First-principles data

When Hg2BeTe3 in Cmc21 (temperature: 300) is calculated with PBEsol, the lattice thermal conductivity in its best direction at 300 K by the Boltzmann equation in PBEsol is 1.36 W/(m K), the mean lattice thermal conductivity with one isotope of each element at 300 K by the Boltzmann equation in PBEsol is 1.20 W/(m K), the share of the heat-carrying phonons' scattering that is by four-phonon collisions at 300 K by the Boltzmann equation in PBEsol is 28.9 %, the free path beyond which half of the heat is carried at 300 K by the Boltzmann equation in PBEsol is 97.2 nm, the lattice thermal conductivity along a at 300 K by the Boltzmann equation in PBEsol is 1.06 W/(m K) and the lattice thermal conductivity along b at 300 K by the Boltzmann equation in PBEsol is 1.18 W/(m K).

When ZnHg2S3 in Cc is calculated with r2SCAN+rVV10, the formation energy is -0.45 eV per atom.